According to GGA-PBEsol, the band of the symmetric C-H stretch of CH3 bonded to C (2 modes per cell) at the reacting site after the step O-SiMe3* + AlMe2(OiPr) → O-AlMe(OiPr)* + SiMe4 (earlier: SiMe3(NMe2) binds at O-H and loses NMe2 as HNMe2) on hydroxylated α-cristobalite SiO2(101) (single silanols, 4.9 OH/nm²) (A_cell = 1.6 nm²) (remark: not checked against measurements; the product may have lower forms; rough, from few k-points) has a total in-plane IR intensity per cell (both components added) of 22 km/mol.
At the rev-vdW-DF2 level, the band of the rock of CH2 bonded to C and N (mixed with the rock of CH3 bonded to C; 3 modes per cell) at the reacting site after the step Si-H* + Hf(NEtMe)4 → Si-Hf(NEtMe)3* + HNEtMe on H/Si(111) at 1 ML coverage (one H atop each surface Si) (A_cell = 1.2 nm²) (remark: not checked against measurements; the product may have lower forms) shows an infrared band strength per cell for out-of-plane polarisation of 0.3 km/mol.